First-principles data

| Formula | Symmetry | Case | Theory | Remark | Result |
|---|---|---|---|---|---|
| Ag2IrWO6 | P-1 | - | r2SCAN | - | volume 14.3 Å³ per atom |
| Fe2AgGe | P3 | - | r2SCAN | - | volume 14.3 Å³ per atom |
| BaGeP₃ | #63 | - | r2SCAN | - | magnetic moment 0.00 μB per atom |
| MgMn5Ti(PO4)6 | P1 | - | r²SCAN+U | - | bulk modulus 99 GPa |
| Co₂PdBi | #26 | - | r²SCAN+rVV10 | the magnetic order is undecided | magnetic moment 0.89 μB per atom |
| LuVGe | #139 | - | PBEsol | the magnetic order is undecided | magnetic moment 0.07 μB per atom |
| HfV4O6 | C2/m | - | r²SCAN+U | - | largest atomic moment 2.19 μB; magnetisation 0.00 T; lead of parallel spins over the best other order -257 meV per magnetic atom |
| Ag2InAlTe4 | I-4 | light: sun, lifetime: 1, gap: HSE06, bands: semilocal | HSE06, with r²SCAN's spin-orbit correction | - | computed band gap in the cell 1.34 eV |
| (112̄0)-oriented Zr₃Ti₃MnSb₂ surface | #189 | - | r2SCAN | - | surface energy 1.52 J/m² |
| KNa₁₃LaTcSi₄O₂₀ | #1 | - | G₀W₀@HSE06 | - | excess of the least direct gap over the band gap by G0W0 from HSE06 0.00 eV |
| (110)-oriented ScNiCuAl surface | #216 | spin-unpolarized | r2SCAN | - | work function 3.83 eV |
| (103)-oriented Zn₂SnGeP₄ surface | #82 | - | r2SCAN | - | surface energy 0.94 J/m² |